Compound  Symmetry  Case  Method  Remark  Result
HgSnS₂  P1̄, #2  (001)-oriented surface, 9.2 Å film  r2SCAN+SOC  -  ionisation energy 6.26 eV
InPt₂Sc₃  P4/mmm, #123  (101)-oriented surface, 12.6 Å film  DFT-r2SCAN  -  work function Φ 3.77 eV
GdTe₃ (gadolinium tritelluride)  Cmcm, #63  -  rVV10  -  net magnetic moment μ 1.74 μB per atom
PbAl2ZrO6  P-3m1  (11-20) surface, 5.2 Å film  HISS+SOC  -  calculated direct band gap 3.472 eV
InAg₃Mg₂  Cmmm, #65  point defect V_Ag⁰ (next to 6 Ag, 3 In and 5 Mg), 36-atom cell  HISS  -  electronic density of states near the Fermi level (within about 0.4 eV) 0.201 states/eV per atom
Mo₂WTa₃  P4/mmm, #123  (101)-oriented surface, 6.1 Å film  r2SCAN+SOC  doubtful: it includes the strain energy of another functional's geometry  surface energy σ 3.41 J/m2
HgK₄P₂  R3̄m, #166  (112̄0)-oriented surface, 11.2 Å film  PBE0@PBE  -  calculated direct band gap 1.857 eV
GaAl₅AsP₅  R3, #146  -  DFT-PBEsol  doubtful  conduction-band effective mass 0.32 m_e
Co₂RhFe₃  P4/mmm, #123  -  DFT-PBEsol  -  average volume per atom 11.7 A^3/atom
Nb₂Ta₄HfC₇  P1̄, #2  -  optB88-vdW  -  electronic density of states near the Fermi level (within about 0.4 eV) 0.304 states/eV per atom
KNaZnO2  C2/c  (001) surface, 8.9 Å film  DFT-PBEsol  -  ionisation energy 3.68 eV
Ca₂SrBaSb₂O  I4mm, #107  -  MS0  -  calculated direct band gap 0.999 eV